| Compound | Case | Method | Remark | Result |
|---|---|---|---|---|
| solid Al(iPr-guan)3 | molecular crystal, space group P-1, 2 formula units per primitive cell, hypothetical packing copied from the In analogue | rev-vdW-DF2 | - | mean bond length ⟨d(Al–N)⟩ 2.037 Å; intermolecular d_min(H···H) 2.17 Å; shortest C···H contact between neighbouring molecules 2.83 Å; intermolecular d_min(C···C) 3.64 Å |
| the aqueous equilibrium [In(H2O)6]³⁺ + CH2N5⁻ ⇌ [In(CH3N5)(OH)(H2O)4]²⁺ + H2O | ligand, in any protonation state: 5-aminotetrazolate | r²SCAN-D4/SMD//B3LYP-D4 with no outer waters | the same calculation in ωB97M-V/SMD missed its lab check; the method's mean absolute error on like measurements is 8.8 log units | log10 of the complex formation constant at 25 °C 13.5 |
| indium gallium oxide (amorphous, 1 In per 5 Ga) | O atom (bonded to 2 Ga; to 1 In and 2 Ga without the defect; 2.36 Å from the defect) at an O vacancy (charge +2; the missing O was bonded to 3 Ga; nearest metals Ga at 2.0 Å, Ga at 2.2 Å, Ga at 2.3 Å, Ga at 3.2 Å and Ga at 3.9 Å) | r²SCAN | such values missed their lab check; a learned potential made the glass | ¹⁷O quadrupole coupling constant (C_Q) -5.98 MHz; electric-field-gradient (EFG) asymmetry η 0.85 |
| chlorine substituted for rhodium at the coincidence interface of RhAl(110) and oxygen-terminated alpha-quartz SiO2(0001) | areal solute density 1/1.25 nm⁻², commensurate 10:6 surface cells, θ = 0°, ε(SiO2) = 0.9%, -1.1% | GGA-PBEsol | the same calculation in r2SCAN missed its lab check; an idealized interface, with no sites tried inside the SiO2; the partner has distorted; a lower, rearranged form isn't counted; the conductor would break within itself first; the fracture surfaces are metastable; the bare oxygen-rich face may have a lower form | effect of solute on work of separation, per solute atom, Rice-Wang (positive = cohesion-enhancing, negative = embrittling), RhAl-side fracture surface carrying the solute 0.67 eV |
| α-cristobalite SiO2(101) (initially 4.9 F/nm²) after 3.7 (O → 2 F) exchanges per nm² | reaction O(surface) + 2 HF(g) → 2 F(surface) + H2O(g), 1.63 nm² slab cell | rev-vdW-DF2//r²SCAN+rVV10 | not checked against measurements | mean energy of reaction for building up this coverage from zero -0.72 eV; average reaction energy from 2.5 per nm² to this coverage -0.60 eV |
| body-centered cubic Li | - | PBEsol + Boltzmann transport | - | λ_mfp at 295 K, from ρλ/ρe-ph 8.55 nm; current-weighted electron mean free path at 295 K 11.4 nm |
| pristine RuAl(110) | surface Al atom (bonded to 6 Ru and 3 Al, and to Cl of the adsorbate; level with the adsorbate-free surface's top heavy atom) beside reacted SiMe3Cl (split into C2H6Si (on Ru), CH3 (on Ru) and Cl (on Al and Ru)), surface coverage 1.00 nm⁻² | PBEsol ΔSCF on r²SCAN+rVV10 geometries | its lab check passed, but had no case like this; other products may be lower | Al 2p3/2 chemical shift referenced to the substrate's own Al 2p3/2 line 0.61 eV |
| β-Si3N4(0001) with 6.0 NH2 and 6.0 NH per nm² | band of the rock of NH2 bonded to Si (the lower in wavenumber of 2 such; one mode per cell) at the reacting site after the step N-H* + HfCp(NMe2)3 → N-Hf(C5H5)(NMe2)2* + HNMe2, 1.5 nm² cell | rev-vdW-DF2 | not checked against measurements; the product may have lower forms; less sure, as it couples to atoms that were held | IR intensity per cell from the dynamic dipole normal to the surface 14 km/mol |
| N-for-O substitution in amorphous In-Zn oxide with 1 In to every 5 Zn | O site, d(O–Zn) = 1.96, 1.99, 2.01, 2.09 Å in the pristine structure | HSE06 (relaxed in HSE06) | a learned potential made the glass; not checked against measurements, and a related check on crystals missed; one site in one model | trap depth Ec − Et (+/0) 0.39 eV; trap depth Ec − Et (0/-) 0.71 eV; trap level Et − Ev (+/-) 1.59 eV; trap level Et − Ev (+/0) 1.75 eV; trap level Et − Ev (0/-) 1.44 eV |
| coplanar Mo_Te–V_Te defect pair in 2D 2H-MoTe2 (free-standing monolayer) | - | dielectric-dependent range-separated hybrid r²SCAN | such values missed their lab check | trap level Et − Ev (2+/+) -0.14 eV; trap depth Ec − Et (2+/+) 2.04 eV; charge-state transition energy E(+2/+1) on the absolute vacuum scale -5.54 eV |
| diamond cubic Si | point defect Ir_i, total magnetic moment 1 μB for q = 0 and 0 μB for q = -1 | DD-r²SCAN + one-dimensional multiphonon theory with HSE06 coupling | from an extrapolated curve; other routes probably dominate; such values missed their lab check badly, and real capture can be far faster | σp(T = 300 K) for direct multiphonon capture of a hole at a defect of charge -1 2.7e-18 cm² |
| the transition state in the aqueous cleavage of the Ge-H bond of Ge(SiH3)2(OH)-H (a cluster model of SiGe) by HF2⁻ | 3 further explicit waters, etchant at 1 mol/L, direct path with no adduct; at this point: Ge-F forms, Ge-H breaks and H transfer | B3LYP-D4/C-PCM | - | interatomic distance r(Ge-H) for the bond to the departing group 1.896 Å; modulus of the imaginary frequency ωi 128 cm-1; length of the forming Ge–F bond 1.967 Å; angle θ between the incipient bond and the bond to the leaving group (LG) 177 deg |